GeO2/Ge(001) interface, Ge atom (bonded to 3 O at 1.88 to 1.92 Å; 1.6 Å from the defect's centre; 5.1 Å into the amorphous GeO2 from the interface) at an O vacancy (charge 0; 4.9 Å into the amorphous GeO2 from the interface) in a stack by HSE06 ΔSCF (remark: atoms' shifts narrowly missed their lab check; one small model of the interface; atoms move off their sites; includes this model's interface dipole) -> ΔBE(Ge 2p) vs. the interior mean of defect-free Ge -0.04 eV